Computed values

| Formula | Symmetry | Case | Theory | Remark | Result |
|---|---|---|---|---|---|
| MgPbSeTe | #160 | - | SevenNet-l3i5 (machine-learned potential) | - | E_f -0.72 eV/atom |
| C₆PbSn₅ | #156 | - | PET-MAD-S 1.6 (machine-learned potential) | - | volume 16.5 Å³ per atom |
| CoGe₂NiSi₂ | #166 | +2.25% shear, axes [11̄00] and [0001] | DFT (LDA) | - | calculated band gap 0.00 eV |
| Zn2TeS | P4/mmm | - | DFT (LDA) | - | volume 19.1 Å³ per atom |
| cubic BaO₃Ti | #221 | -1.5% biaxial strain parallel to (110) | rigid-ion Morse (force field) | - | energy relative to the unstrained structure 6.463 meV atom⁻¹; half-trace of the in-plane stress tensor (compression negative) -5.504 GPa |
| SiGe | P63/mmc | - | DFT-PBEsol | - | vL (polycrystal) 5.031 km s⁻¹; vt (polycrystal) 2.471 km s⁻¹; Debye temperature from elastic wave velocities 317.4 K |
| PbS | - | two-dimensional crystal | rev-vdW-DF2 | - | mean 2D Young's modulus 50.32 N/m |
| AlAs₃Ga₂ | #44 | - | DFT-r2SCAN | without LO-TO splitting | maximum zone-center phonon frequency (no LO-TO splitting) 362 cm⁻¹ |